Calculated properties

r²SCAN+rVV10 predicts that monoclinic RbHS₃ (space group P2₁) has a conduction-band density-of-states effective mass of 4.0 m_e, an electron effective density of states (Nc) at 300 K of 2e+20 cm^-3, an energy of the next conduction band above the lowest one of 0.15 eV, an effective mass of holes of 2.7 m_e, a density of states effective mass of holes of 4.9 m_e and a valence band effective density of states N_v at 300 K of 2.7e+20 cm^-3.
r²SCAN+rVV10 gives triclinic K₂AtBr₅ (space group P-1) a conduction-band density-of-states effective mass of 6.0 m_e, an electron effective density of states (Nc) at 300 K of 3.7e+20 cm^-3, an energy of the next conduction band above the lowest one of 0.56 eV, an effective mass of holes of 1.2 m_e, a density of states effective mass of holes of 5.8 m_e and a valence band effective density of states N_v at 300 K of 3.5e+20 cm^-3.